crystal; symmetry; functional; remark; a-axis electrical conductivity per relaxation time σ/τ of the undoped material at 600 K [×10¹⁸ per Ω m s]; a-axis electrical conductivity per relaxation time σ/τ of the undoped material at 900 K [×10¹⁸ per Ω m s]
Zn₂Ba₂Sb₂O; #194; r2SCAN with spin–orbit coupling; The undoped crystal's own electrons and holes change the coefficient by 10 μV/K or more up to 10¹⁹ per cm³ at 900 K, and the second set's often at heavier doping and lower temperature too. Those values hang on the gap, and on giving electrons and holes the same relaxation time. r2SCAN usually makes a gap too narrow. HSE06 gives these bands a gap of 0.85 eV; 0.013; 0.19